Q: What does HSE06 give for the (10-11) face of trigonal UBi2O6 [P-3m1, No. 164] (film 9.5 angstroms in thickness)?
A: The surface formation energy is 0.10 J/m2.

Task: estimate the WC result for the (111) face of L12 Fe3Ni [Pm-3m, No. 221] (film 4.0 angstroms in thickness) (remark: doubtful: it includes the strain energy of another functional's geometry).
Answer: surface formation energy 2.53 J/m2

Task: estimate the PBEsol+D3(BJ) result for the (100) surface of BaZnO2 [Pnma] (11.9 Å film) (remark: doubtful: it includes the strain energy of another functional's geometry).
Answer: surface formation energy 1.56 J/m2

Q: What does PET-MAD-S 1.6 (machine-learned potential) give for the (11-20) face of hexagonal InSn3 [P-6m2, No. 187] (film 4.9 angstroms in thickness)?
A: The surface formation energy is 0.32 J/m2.

Task: estimate the PBEsol result for the (101) face of tetragonal Cs2SCl4Br2 [I4/mmm, No. 139] (film 11.9 angstroms in thickness).
Answer: surface formation energy 0.08 J/m2

Q: What does MACE-MPA-0 (machine-learned potential) give for the (100) surface of AgGa2AsSe2 [I-4m2] (8.0 Å film)?
A: The surface formation energy is 0.35 J/m2.

Task: estimate the PBEsol result for the (110) face of tetragonal CeSi2 [I41/amd, No. 141] (film 7.1 angstroms in thickness).
Answer: surface formation energy 1.17 J/m2

Q: What does PET-OMat-S (machine-learned potential) give for the (100) face of monoclinic PdNiSn [P21/m, No. 11] (film 7.7 angstroms in thickness)?
A: The surface formation energy is 1.19 J/m2.

Q: What does r2SCAN+rVV10 give for the (100) face of orthorhombic Sc2Ni2Si [Immm, No. 71] (film 7.8 angstroms in thickness)?
A: The surface formation energy is 2.05 J/m2.

Task: estimate the r2SCAN result for the (110) face of tetragonal ordered MgIn0.75Ga0.25 [P4/mmm, No. 123] (film 6.8 angstroms in thickness).
Answer: surface formation energy 0.67 J/m2

Q: What does MACE-MPA-0 (machine-learned potential) give for the (11-20) surface of BeHgZn2S4 [R3m] (5.6 Å film)?
A: The surface formation energy is 0.29 J/m2.

Task: estimate the r2SCAN result for the (10-10) face of rhombohedral Mg5Y [R32, No. 155] (film 4.8 angstroms in thickness) (remark: doubtful: it includes the strain energy of another functional's geometry).
Answer: surface formation energy 0.78 J/m2